Computed values

When Ti5Tc3 (P4/mmm) is calculated with r2SCAN, from the Fermi surface, the mean plasma frequency is 3.89 eV. We ran r2SCAN, from the Fermi surface on Ti3SiN (Cmcm) and found that its mean plasma frequency is 3.42 eV. When LiTa2Se4 (P-3m1, No. 164) is calculated with r2SCAN+rVV10, from the Fermi surface, the mean plasma frequency is 2.51 eV. When BaRhP (P213, No. 198) is calculated with r2SCAN, from the Fermi surface, the mean plasma frequency is 2.29 eV. We ran r2SCAN+rVV10, from the Fermi surface on YPdAg (Cmcm, No. 63) and found that its mean plasma frequency is 4.27 eV. When D024 ZrPt3 (P63/mmc, No. 194) is calculated with r2SCAN, from the Fermi surface, the mean plasma frequency is 2.20 eV.